When the (001) Co2Cu3 surface (Immm) (12.2 Å film) is calculated with PBEsol, the net magnetization is 0.65 μB per atom.